DFT results

polar orthorhombic HfO2 (space group 29) with a cation-site Ti fraction of 6.25% ((001) film, -1% biaxial strain, Hf30Ti2O64 SQS cell, single domain, axis 1 = long axis, axis 3 ∥ P (fluorite reference)) was studied in DFT (LDA) (remark: not checked against measurements), where its stiffness matrix element C11 equals 458 GPa, its stiffness matrix element C22 equals 422 GPa, its stiffness matrix element C33 equals 419 GPa, its stiffness matrix element C23 equals 149 GPa, its stiffness matrix element C13 equals 144 GPa and its stiffness matrix element C12 equals 192 GPa.
Within rev-vdW-DF2, subsurface interstitial F under the Al-terminated θ-CuAl2(001) surface (the most weakly bound atom of an adsorbed layer of 9.6 F atoms/nm² (7 per cell), with the others left on the surface, most stable site up to 2.15 Å deep) (remark: this method missed its lab check on pure metals; the layer reconstructs the surface, and other reconstructions may be lower; a whole plane shifted sideways, so it may depend on the slab's size; metastable, as a structure with a displaced host atom lies lower) is found to have an E − E(F on surface) of 1.05 eV.
Within r2SCAN with spin–orbit coupling, La2CuGe6 (Amm2) (relaxed using the r2SCAN functional, b the shortest axis and c the longest) is found to have a ⟨vF⟩ of 6.94 ×10⁵ m/s.
An O atom (neighbours In at 2.09 Å (which has 6 O), In at 2.09 Å (6 O), In at 2.16 Å (6 O)) in amorphous InGaZnO4 of low density (5.53 g/cm³) (defect-free, quenched sample 3) was studied in DFT (r2SCAN) (remark: not checked against measurements; a learned potential made the glass), where its initial-state O 1s binding energy relative to the average for oxygen in the defect-free film equals -0.41 eV.
Within ωB97M-V/SMD//B3LYP-D4 with 12 explicit outer waters, [Al(H2P2O7)(H2O)5]⁺ dissolved in water (octahedral, singlet, ligand bound by 1 phosphoryl O, protonated at phosphoryl O ×2; ligand, in any protonation state: pyrophosphate) is found to have a summed IAO partial charge of the outer waters of 0.63 e.
Within r2SCAN+rVV10, the reaction SiH2Cl2(g) → SiHCl2* + H* (dissociative adsorption) at the two atoms of one dimer (bare Si and bare Si) on clean Si0.75Ge0.25(001)-(2×1), coherently strained to the Si lattice constant (−1.0%) (2.36 nm² supercell) (remark: one random arrangement of the alloy) is found to have a TS distance between the two Si atoms that become bonded of 3.03 angstrom, a TS distance between the H and Si atoms that become bonded of 1.70 angstrom, a R(Si-H) in the transition-state geometry, bond broken of 1.61 angstrom and a νi(TS), lower bound of 170 cm^-1.
Within DFT (r2SCAN), substitutional F at the O site in a-InGaZnO with In:Ga:Zn = 2:1:2 (O site coordinated by one Ga (1.94 Å), two Zn (1.98, 1.99 Å) and one In (2.22 Å) in the pristine host, Fermi level at CBM, relative to ½F2 and ½O2) (remark: a learned potential made the glass; not checked against measurements; one site in one model) is found to have an E_f (q = +1) of -0.97 eV.
the Σ61 (650)[001] symmetric tilt grain boundary in diamond-cubic Si was studied in hybrid DFT (HSE06) (remark: not checked against measurements; may depend on the cell's size), where its grain boundary energy equals 0.595 J/m2.
the product complex for the gas-phase ligand-exchange reaction TaF5 + AlI3 → TaF4I + AlFI2 (spin singlet) was studied in PBE0-D3(BJ)//ωB97X-D3(BJ) (remark: not checked against measurements), where its ΔH(298 K) relative to separated reactants equals -110.1 kJ mol⁻¹.
Within ωB97M(2)//PBE0-D3(BJ), the gas-phase reaction IrCp(CO)(PH3) → IrCp(PH3) + CO (remark: not checked against measurements; a species has a lower, rearranged form) is found to have a bond strength as the dissociation enthalpy at T = 298 K of 305.2 kJ mol⁻¹.
Mo((CH3)3CN) adsorbed on Mo(110) precovered with 10.7 O per nm² (1.12 nm² cell) was studied in RPBE//rev-vdW-DF2 (remark: the same calculation in rev-vdW-DF2 missed its lab check on clean surfaces; the layer rearranges into a higher form than its reference, and a lower one may exist; a bond is so stretched that an adsorbate may be little more than its pieces; a ligand is bound by another atom than usual; the layer has a lower arrangement that the search missed), where its change in E_ads with respect to the pristine surface (positive = less strongly bound) equals 1.28 eV.
Within RPBE//rev-vdW-DF2, CHCHC* → C2H2* + C* on Ni/Si-terminated NiSi(111) (remark: the surface itself rearranges; a much lower path may exist) is found to have an activation energy from the adsorbed reactant of 1.80 eV.
A Hf atom (bonded to 4 N, and to 3 O of the surface) of intact adsorbed Hf(NEtMe)4 on pristine (0001) facet of α-phase Al2O3 (at a coverage of 0.73/nm²) was studied in r2SCAN+rVV10, where its minimum Hf–N bond length equals 2.11 angstrom, its largest bond length d(Hf–N) equals 2.36 angstrom, its bond length between adsorbate Hf and surface O equals 2.38 angstrom and its height relative to the topmost heavy atom of the surface before adsorption equals 1.8 angstrom.
Within r2SCAN with HSE06 band edges, a H-for-O substitution in ordered Hf0.5Zr0.5O2 (Cmmm) (4g position with 1 Hf + 2 Zr coordination, d_mean = 2.10 Å, using the chemical potentials of the elemental phases) (remark: not checked against measurements) is found to have a formation energy ΔEf with the Fermi level at the center of the bandgap of 4.17 eV and a most stable charge state with the Fermi level at midgap of 1 e.
The band of the C-F stretch of CF bonded to C and two F (mixed with the skeletal bend at C bonded to C and three F; one mode per cell) at the reacting site after the step OH* + CF3COOH → O2CCF3* + H2O on hydroxyl-terminated monoclinic HfO2(-111) with 2.3 terminal and 2.3 bridged OH per nm² (1.3 nm² surface cell) was studied in DFT-PBEsol (remark: such values missed their lab check in r2SCAN+rVV10; the product may have lower forms), where its harmonic frequency equals 1174 cm^-1.
An O atom (bonded to 3 Ga; 3.09 Å from the defect) at interstitial H (charge +1; as a hydroxyl; nearest metals Ga at 2.4 Å, Ga at 2.4 Å, Ga at 2.9 Å, Ga at 3.1 Å and Ga at 3.7 Å) in gallium zinc oxide (amorphous, 1 Ga per 1 Zn) was studied in DFT (r2SCAN) (remark: not checked against measurements; a learned potential made the glass; without the cell's charged background, about 0.2 eV higher per unit of positive charge; with the core hole its sign may differ), where its initial-state O 1s binding energy relative to the average for oxygen in the defect-free film equals 0.78 eV and its initial-state contribution to the O 1s binding energy shift, referenced to the same atom with no defect present equals 0.00 eV.